Crystal; System; Method; Result
third transition state in the aqueous cleavage of the Si-O bond of Si(OH)3-OAl(OH)2(H2O) (a cluster model of a silicate of Al) by H3PO4; "3 further explicit waters, etchant at 1 mol/L, associative path; at this point: Si-O breaks and 2 H transfers"; B3LYP-D4/C-PCM; "d(Si–O) for the bond to the leaving group 2.012 angstrom; absolute value of the imaginary frequency 629 1/cm"
reactant complex of the gas-phase reaction CH3C(O)OH + Si(OCH3)(OSiH3)3 → CH3OH + Si(OSiH3)3(OC(O)(CH3)); "singlet; second reactant: a molecular model of a methoxy group; surface modeled: silica"; ωB97X-D3(BJ); "d(Si–O) for the bond formed by the reaction 3.19 angstrom; MBO(Si–O) for the bond formed during the reaction 0.04"
the second transition state in the aqueous cleavage of the Si-O bond of Si(OSiH3)2(OH)-OSiH3 (a cluster model of SiO2) by H2O2 (keeping its O-O bond); "3 further explicit waters, etchant at 1 mol/L, associative path; at this point: H transfer"; B3LYP-D4/C-PCM; "d(Si–O) for the bond to the leaving group 1.844 angstrom; absolute value of the imaginary frequency 538 1/cm"
the first intermediate in the aqueous cleavage of the Si-O bond of SiF3-OSiH3 (a cluster model of SiO2) by HF; "3 further explicit waters, etchant at 1 mol/L, associative path; at this point: adduct"; B3LYP-D4/C-PCM; d(Si–O) for the bond to the leaving group 1.663 angstrom
second transition state in the aqueous cleavage of the Si-O bond of Si(NHSiH3)2(OH)-OSiH3 (a cluster model of silicon oxynitride) by OH⁻; "3 further explicit waters, etchant at 1 mol/L, associative path; at this point: Si-O breaks"; B3LYP-D4/C-PCM; "d(Si–O) for the bond to the leaving group 2.452 angstrom; absolute value of the imaginary frequency 105 1/cm"
third intermediate in the aqueous cleavage of the Si-O bond of Si(OH)F2-OSiH3 (a cluster model of SiO2) by HF2⁻; "4 further explicit waters, etchant at 1 mol/L, associative path; at this point: adduct"; B3LYP-D4/C-PCM; d(Si–O) for the bond to the leaving group 1.893 angstrom
first transition state in the aqueous cleavage of the Si-O bond of Si(OH)2(O⁻)-OSiH3 (a cluster model of SiO2 in an alkali) by water; "3 further explicit waters, in pure water, associative path; at this point: Si-O forms"; B3LYP-D4/C-PCM; "d(Si–O) for the bond to the leaving group 1.669 angstrom; absolute value of the imaginary frequency 176 1/cm; d(Si–O) of the forming bond 2.402 angstrom; forming bond–leaving group bond angle 176 degrees"
the second intermediate in the aqueous cleavage of the Si-O bond of Si(OH)3-OTi(OH)3 (a cluster model of a silicate of Ti) by H3PO4; "3 further explicit waters, etchant at 1 mol/L, associative path; at this point: adduct"; B3LYP-D4/C-PCM; d(Si–O) for the bond to the leaving group 1.867 angstrom